r2SCAN+U+rVV10 predicts that monoclinic Au$_2$CoF$_8$ (space group C2/m) has a log moment slope with log volume of -0.01 and a hydrostatic bulk modulus of 65.1 GPa. r2SCAN gives orthorhombic GaPd$_8$Sb$_2$ (space group Immm) a colour CIELAB (L*) of 81, a colour CIELAB (a*) of 0.00, a colour CIELAB (b*) of 4 and a colour CIELAB (C*) of 4. r2SCAN predicts that tetragonal Au$_2$PdSr$_5$ (space group I4/mcm) has an interband ε2 (0.5 eV) of 49, an interband ε2 (0.75 eV) of 41, an interband ε2 (1 eV) of 40, an interband ε2 (1.25 eV) of 26, an interband ε2 (1.5 eV) of 21 and an interband ε2 (2 eV) of 8.4. r2SCAN gives cubic CNi$_6$W$_6$ (space group Fd$\bar{3}$m) a nearest neighbours (W–C) of 2.17 Å and a nearest neighbours (Ni–Ni) of 2.35 Å. HSE06 predicts that Na2MgNpSe4 (space group P2/m) has a computed least direct gap of 2.08 eV. r2SCAN+rVV10 predicts that monoclinic AuBa$_4$Pd (space group C2/c) has a nearest neighbours (Ba–Pd) of 3.10 Å and a nearest neighbours (Ba–Au) of 3.20 Å. r2SCAN predicts that orthorhombic CrNiSi (space group Pnma) has a resistivity times mean free path along worst axis of 63.3 ×10⁻¹⁶ Ω m². r2SCAN+rVV10 gives CsBiSnBr6 (space group P312) a distance to the next valence band of 0.84 eV.